Simulation summary

With PET-MAD-S 1.6 (machine-learned potential), we obtain for CaYIr4 in F-43m (remark: without LO-TO splitting) a highest-frequency Γ mode without LO–TO splitting of 226 cm⁻¹.
Calculations on Cu2IrMg in P4/mmm, No. 123 with r2SCAN (remark: without LO-TO splitting) yield a highest-frequency Γ mode without LO–TO splitting of 329 cm⁻¹.
With r2SCAN, we obtain for CdLiVO4 in Cmcm, No. 63 (under 5 GPa pressure) (remark: without LO-TO splitting) a highest-frequency Γ mode without LO–TO splitting of 889 cm⁻¹.
Calculations on PoCl in C2/m, No. 12 (biaxial ε∥ = +0.75%, (001) plane) with r2SCAN+D3(BJ) (remark: without LO-TO splitting) yield a highest-frequency Γ mode without LO–TO splitting of 254 cm⁻¹.
Calculations on Ba2ScO3 in Immm, No. 71 (-0.75% uniaxial strain parallel to [001]) with r2SCAN (remark: without LO-TO splitting) yield a highest-frequency Γ mode without LO–TO splitting of 466 cm⁻¹.
Calculations on Pt2Mo-type VNi2 with HSE06 (remark: without LO-TO splitting) yield a highest-frequency Γ mode without LO–TO splitting of 282 cm⁻¹.
With r2SCAN, we obtain for Li4AgI5 in R3m (remark: without LO-TO splitting) a highest-frequency Γ mode without LO–TO splitting of 318 cm⁻¹.
Calculations on ordered Ge0.5Si0.5O2 in Cc, No. 9 with PBEsol (remark: without LO-TO splitting) yield a highest-frequency Γ mode without LO–TO splitting of 1126 cm⁻¹.
Calculations on Ba2AgAuO4 in C2/m (+3.38% shear strain between [100] and [001]) with rev-vdW-DF2 (remark: without LO-TO splitting) yield a highest-frequency Γ mode without LO–TO splitting of 537 cm⁻¹.
Calculations on ScTaO4 in I4_1/a, No. 88 with MACE-MPA-0 (machine-learned potential) (remark: without LO-TO splitting) yield a highest-frequency Γ mode without LO–TO splitting of 780 cm⁻¹.
With r2SCAN, we obtain for Cs6AgAuO2 in P-6m2 (remark: without LO-TO splitting) a highest-frequency Γ mode without LO–TO splitting of 318 cm⁻¹.
With CHGNet 0.3.0 (machine-learned potential), we obtain for NiGaF6 in R-3, No. 148 (remark: without LO-TO splitting) a highest-frequency Γ mode without LO–TO splitting of 504 cm⁻¹.
Calculations on HfAuZnIn in F-43m, No. 216 with PET-OMAD-S (machine-learned potential) (remark: without LO-TO splitting) yield a highest-frequency Γ mode without LO–TO splitting of 147 cm⁻¹.
Calculations on Ca2Y2AgAuSe2Te4 in Amm2, No. 38 (using the Sr2Y2AgAuSe2Te4 cell parameters) with PBEsol (remark: without LO-TO splitting) yield a highest-frequency Γ mode without LO–TO splitting of 168 cm⁻¹.
With r2SCAN, we obtain for VBiO5 in C2/c, No. 15 (biaxial ε∥ = +0.75%, (001) plane) (remark: without LO-TO splitting) a highest-frequency Γ mode without LO–TO splitting of 898 cm⁻¹.
With PET-OMat-S (machine-learned potential), we obtain for AgMg2BO4 in I-42m (remark: without LO-TO splitting) a highest-frequency Γ mode without LO–TO splitting of 831 cm⁻¹.
Calculations on Nb3Ru4Cu in I4/mmm, No. 139 (biaxial ε∥ = -2.4%, (001) plane) with r2SCAN (remark: without LO-TO splitting) yield a highest-frequency Γ mode without LO–TO splitting of 275 cm⁻¹.
With r2SCAN, we obtain for Ni2AuGa in Cmmm, No. 65 (remark: without LO-TO splitting) a highest-frequency Γ mode without LO–TO splitting of 260 cm⁻¹.
With PBEsol, we obtain for VCuNi in P-6m2, No. 187 (remark: without LO-TO splitting) a highest-frequency Γ mode without LO–TO splitting of 283 cm⁻¹.
With HSE06, we obtain for CaPtPb2O6 in Cmmm, No. 65 (uniaxial ε_[100] = +4.5%, ε⊥ = 0) (remark: without LO-TO splitting) a highest-frequency Γ mode without LO–TO splitting of 615 cm⁻¹.
With PBEsol, we obtain for Ti4Ga3 in P6/mmm, No. 191 (remark: without LO-TO splitting) a highest-frequency Γ mode without LO–TO splitting of 327 cm⁻¹.
Calculations on Y3Ru2In in P4/mmm, No. 123 with PBEsol (remark: without LO-TO splitting) yield a highest-frequency Γ mode without LO–TO splitting of 215 cm⁻¹.
With rVV10, we obtain for HfZr2S5Se in P3m1, No. 156 (remark: without LO-TO splitting) a highest-frequency Γ mode without LO–TO splitting of 327 cm⁻¹.
With LC-ωPBE, we obtain for CsRbHCl in R3m, No. 160 (biaxial ε∥ = +1.6%, (0001) plane) (remark: without LO-TO splitting) a highest-frequency Γ mode without LO–TO splitting of 541 cm⁻¹.